First-principles data

SCAN run on PtPdSi2 in Pmc21, Ge substituting for Si (next to 2 Pd, 4 Pt and 2 Si), 25% Ge finished: N(E) within ~0.4 eV of EF = 0.242 states/eV per atom
r2SCAN run on (110)-oriented Au8Ir surface in I4/mmm, 12.2 Å thick finished: specific surface energy = 1.1 J m-2
PBEsol+U run on ZnCdMg2O4 in Cmmm (remark: doubtful) finished: direction-averaged hole mass mh (harmonic mean) = 0.664 m_e
rev-vdW-DF2 run on Pt5YAs in P4/mmm, neutral missing Pt atom (VPt) (10-fold site), 28-atom supercell finished: N(E) within ~0.4 eV of EF = 0.301 states/eV per atom
rev-vdW-DF2 run on InPt3La2Ge4 in P-4m2, neutral missing Ge atom (VGe) (site 1 of 3), 30-site supercell, all Δμ = 0 relative to the elemental phases (remark: doubtful: it includes the strain energy of another functional's geometry) finished: formation enthalpy = 1.5 eV
BEEF-vdW run on NiCoCr16 in C2/m (remark: doubtful: it includes the strain energy of another functional's geometry) finished: enthalpy of formation = 0.1 eV/atom
HSE06 run on Ti8Al5Ga in Immm finished: calculated bandgap energy = 0.0 eV
PBEsol run on CaPtGa5 in P4/mmm, Al substituting for Ga (12-fold site), 1 in 20 finished: N(E) within ~0.4 eV of EF = 0.298 states/eV per atom
r2SCAN run on LuWO4 in P2/c, (010) surface, 11.0 Å film finished: avg. NN distance rNN = 1.934 Å, geometric slab thickness excluding atomic radii = 10.04 Å, shortest interatomic distance = 1.808 Å
HSE06 run on CdZn3S2Se2 in P-4m2, neutral Cd interstitial, 32-atom cell finished: calculated largest eigenvalue gap in the neighborhood of the Fermi level = 1.102 eV, calculated energy gap between occupied and unoccupied states = 1.030 eV
MS-B86bl run on (110)-oriented Al5Ir4Nb surface in P4/mmm, 8.4 Å thick finished: vacuum work function = 4.8 eV
rVV10 run on RuCuBr6 in C2/m, two-dimensional (2D) nanosheet, 1-layer finished: enthalpy of formation = -0.4 eV/atom